Calculated properties

formula	space group	theory	result
intermetallic ScMgAg	Pnma	r2SCAN	distance between the nearest magnesium and silver atoms 2.74 angstrom; distance between the nearest scandium and silver atoms 2.90 angstrom
Cu2CoMn3(PO4)6	P1	r2SCAN+U	distance between the nearest phosphorus and oxygen atoms 1.49 angstrom; distance between the nearest manganese and oxygen atoms 1.83 angstrom; distance between the nearest cobalt and oxygen atoms 1.86 angstrom; distance between the nearest copper and oxygen atoms 1.97 angstrom